compound  symmetry  case  functional  upper cut-off frequency enclosing 50% of the integrated spectral thermal conductivity κ(ω) [cm^-1]  upper cut-off frequency enclosing 90% of the integrated spectral thermal conductivity κ(ω) [cm^-1]
hexagonal La3MnFeS7  P63  at 600 K  DFT-r2SCAN  35  93